Simulation summary

| compound | space group | case | theory | result |
|---|---|---|---|---|
| CeSbTe | P4/nmm | (001) surface, t_film = 9.0 Å | LDA | work function 4.67 eV |
| Al4In2PSb5 | P1 | neutral indium on the antimony site (site 3 of 5), 24-atom supercell | HSE06 | computed gap between filled and empty levels 0.000 eV |
| LaOAt | P4/nmm | 2D sheet, 1-layer | PET-MAD-S 1.6+D3(BJ) (machine-learned potential) | cleavage energy 0.34 J/m² |
| PtFeHf2Sb2 | I-42d | (110) surface, t_film = 8.8 Å | PET-OMat-S (machine-learned potential) | surface energy 1.42 J/m² |
| Sn2Ge3SeTe4 | Imm2 | (100) surface, t_film = 8.4 Å | optPBE-vdW | electron affinity 4.25 eV |
| VHfO4 | P2_1/c | (010) surface, t_film = 7.7 Å | HSE06 | computed band gap 1.40 eV |
| NbLuSr2O6 double perovskite | - | neutral missing strontium atom, 40-atom supercell, referenced to the pure elements | r2SCAN | defect formation energy 9.47 eV |
| Zr5FePt2 | Pbam | - | r2SCAN | lattice constant a 7.276 Å; lattice constant b 10.23 Å; lattice constant c 4.252 Å; density 9.466 g/cm³; mean distance to the nearest neighbour 2.547 Å; shortest distance between two atoms 2.295 Å |
| MgZn2HgSTe3 | Amm2 | - | HSE06 | energy of formation -0.63 eV per atom |
| AlGa7N6P2 | Cm | neutral missing nitrogen atom (site 2 of 6), 32-atom supercell | HSE06 | computed widest gap near the Fermi level 0.536 eV; computed gap between filled and empty levels 0.000 eV |
| PdTeSe | P2_1/m | (010) surface, t_film = 11.7 Å | HLE17 | work function 6.14 eV |
| HfTiZn2 | Fm-3m | - | HSE06 | density of states within about 0.4 eV of the Fermi level 0.352 states/eV per atom |
| Cd3PbS4 | Cm | (010) surface, t_film = 8.4 Å | HISS+SOC | computed smallest direct gap 2.651 eV |
| Ga2Au8Mg | P-1 | neutral missing gold atom (site 1 of 4), 33-atom supercell, referenced to the pure elements | PET-OMat-S (machine-learned potential) | defect formation energy 0.30 eV |
| NiCoB | Fdd2 | (010) surface, t_film = 4.6 Å | r2SCAN | density of states within about 0.2 eV of the Fermi level 0.700 states/eV per atom; spin polarisation near the Fermi level -23.32 %; largest spin moment on one atom 1.136 μB |
| Mo2Ta2C3 | C2/m | (001) surface, t_film = 10.4 Å | r2SCAN | work function 3.87 eV |
| CuSc3 | Immm | (010) surface, t_film = 4.8 Å | HISS | work function 3.56 eV |
| In2AuPd | P4/mmm | palladium-site manganese, sublattice concentration 1/8 | LDA | density of states within about 0.4 eV of the Fermi level 0.326 states/eV per atom; spin polarisation near the Fermi level -12.23 %; net spin moment of the cell 3.511 μB; largest spin moment on one atom 3.405 μB |
| Rh6Nb7 | R-3m | (10-11) surface, t_film = 4.4 Å | PBEsol | surface energy 2.78 J/m² |
| Ir4TiSc3 | P4/mmm | neutral missing titanium atom, 32-atom supercell, referenced to the pure elements | r2SCAN | defect formation energy 3.11 eV |
| Cd3Mg3S2Te4 | P1 | sulfur-site phosphorus (next to 2 Cd and 2 Mg), sublattice concentration 1/6 | r2SCAN | substitution energy 2.56 eV |
| BiAu4Ba | F-43m | - | HISS | bulk modulus 85 GPa |
| Hf3Pd4Ge2Si2 | C2/m | neutral O interstitial, 33-atom cell | optB88-vdW | density of states within about 0.4 eV of the Fermi level 0.348 states/eV per atom |
| ScBiTe3 | R3m | - | LDA | computed band gap 0.47 eV |